gas-phase dissociation AlCl2(NMe2) → AlCl(NMe2) + Cl by ωB97M-V//ωB97X-D3(BJ) (remark: not checked against measurements) => BDE at 0 K 5.20 eV
O⁻ formation from gaseous SeOBr by electron-induced ion-pair dissociation, leaving SeBr⁺ by B2GP-PLYP-D3(BJ)//ωB97X-D3(BJ) (remark: not checked against measurements) => thermochemical threshold at 0 K 11.46 eV